Calculated properties

Compound  Case  Method  Remark  Dipole moment [D]
gaseous Mo(vtms)(CO)4  name: tetracarbonyl(vinyltrimethylsilane)molybdenum  ωB97M-V without VV10//ωB97X-D3(BJ)  a structure keeps a stray imaginary mode  5.07